First-principles data

tetragonal PtS (space group P42/m) (-1.5% uniaxial strain along [110]) was studied in GFN1-xTB (tight binding), where its lowest optical phonon at the zone centre (negative if imaginary) equals 59.40 cm⁻¹.
Within PBEsol, cubic WMnFeAl (space group F-43m) (+2% biaxial strain in the (001) plane) is found to have a density of states within about 0.2 eV of the Fermi level of 0.269 states/eV per atom, a mean Fermi velocity of 2.126 10⁵ m/s, an energy relative to the unstrained cell of 14.96 meV/atom and a mean in-plane stress, positive in tension of 9.568 GPa.
Within r²SCAN, rhombohedral CdB2SiO6 (space group R-3) is found to have a static dielectric constant of 8.8.
Within r²SCAN, rhombohedral MgCdSn2O6 (space group R3) is found to have a density of 6.589 g/cm³, a mean distance to the nearest neighbour of 2.060 Å, a lattice constant a of 5.391 Å, a lattice constant c of 14.12 Å and a mean distance from the Mg site to its 6 nearest neighbours of 2.123 Å.
Within HSE06, triclinic Na3LiH4S4 (space group P1) (on the lattice of Na3LiH4Se4) is found to have a calculated band gap of 4.23 eV.
tetragonal HfRu2Si2 (space group I4/mmm) was studied in SevenNet-0 (machine-learned potential), where its volume equals 15.6 Å³ per atom.
monoclinic CuAgBr2Cl2 (space group C2) was studied in r2SCAN+D3(BJ) (remark: not the ground state; doubtful), where its transverse speed of sound in a polycrystal equals 1.365 km/s and its elastic Debye temperature equals 155.5 K.
Within r²SCAN, V2ZrN (space group Cmmm) (remark: without LO-TO splitting) is found to have a highest zone-center phonon frequency of 624 cm⁻¹.
Within PBEsol, rhombohedral LaCuO3 (space group R-3c) (+2.4% uniaxial strain along [0001]) is found to have a density of states within about 0.2 eV of the Fermi level of 0.276 states/eV per atom, an energy relative to the unstrained cell of 3.841 meV/atom and a uniaxial stress, positive in tension of 4.498 GPa.
BaAlGaSn2 (space group I-4m2) was studied in PET-MAD-S 1.6 (machine-learned potential) (remark: doubtful: it relaxed to a cell whose proportions differ from the given one's by over 8%), where its formation energy equals -0.36 eV per atom.
Within HSE06+D3(BJ), YLu2F3Br6 (space group C2/m) (-0.5% uniaxial strain along [001]) (remark: without LO-TO splitting) is found to have a highest zone-center phonon frequency of 524 cm⁻¹.
Within HSE06, tetragonal Ga2GeSe (space group I-42d) (at 4 GPa) is found to have a volume of 22.6 Å³ per atom.
Within r2SCAN-L, hexagonal ScInSe2 (space group P63/mmc) (-1% biaxial strain in the (0001) plane) is found to have a volume of 25.1 Å³ per atom.
Within LDA, tetragonal Na2NiBr5 (space group I4mm) is found to have a net magnetic moment of 0.12 μB per atom.
orthorhombic Cd2ZnTe3 (space group Cmc21) was studied in LDA, where its mean electron effective mass equals 0.05 electron masses.
rhombohedral Mo2N (space group R-3m) was studied in r²SCAN, where its resistivity times mean free path, ρλ (in the basal plane) equals 9.572 10⁻¹⁶ Ω m² and its resistivity times mean free path, ρλ (along c) equals 13.48 10⁻¹⁶ Ω m².
Within PET-OMAD-S (machine-learned potential), rhombohedral LaPt2Ga (space group R-3m) is found to have a lowest optical phonon at the zone centre (negative if imaginary) of 62.54 cm⁻¹.
Within PET-OMat-S (machine-learned potential), tetragonal ScAl2N3 (space group I-4m2) (-0.75% uniaxial strain along [100]) is found to have a volume of 11.9 Å³ per atom.
orthorhombic HfIn5 (space group Cmmm) was studied in PBEsol, where its density of states within about 0.2 eV of the Fermi level equals 0.540 states/eV per atom.
Within HSE06, orthorhombic Sc4AsSe3 (space group Cmmm) (+3% biaxial strain in the (001) plane, other dimensions held) is found to have a density of states within about 0.2 eV of the Fermi level of 0.419 states/eV per atom, an energy relative to the unstrained cell of 21.44 meV/atom and a mean in-plane stress, positive in tension of 5.292 GPa.
Within PBEsol, monoclinic CdSn2ZnO4 (space group Pm) is found to have a hole mass (harmonic mean over directions) of 0.629 m_e, a shear modulus (Hill average) of 30.21 GPa, a Young's modulus (Hill average) of 78.01 GPa, a Poisson's ratio (Hill average) of 0.291, a longitudinal speed of sound in a polycrystal of 3.963 km/s and a transverse speed of sound in a polycrystal of 2.151 km/s.
SrAl2Sb2 (space group R-3m) was studied in r²SCAN, where its lattice constant a equals 4.380 Å, its lattice constant c equals 27.27 Å, its density equals 4.236 g/cm³ and its mean distance to the nearest neighbour equals 2.788 Å.
trigonal Mg2Zn2S3Se (space group P3m1) (+2% uniaxial strain along [11-20]) was studied in HSE06, where its calculated smallest direct gap equals 2.867 eV, its energy relative to the unstrained cell equals 1.842 meV/atom and its uniaxial stress, positive in tension equals 1.323 GPa.
monoclinic NiW3B4 (space group Cm) was studied in r²SCAN, where its mean distance from W to its 7 nearest neighbours equals 2.332 Å and its mean distance from Ni to its 7 nearest neighbours equals 2.363 Å.